First-principles data

Compound  Space group  System  Method  Remark  COOH adsorption energy minus HCOO adsorption energy with the r2SCAN meta-GGA functional [eV]
Ag4Au9Ga2  P31m  slab: large  r2SCAN  +0.90 eV on another face  0.29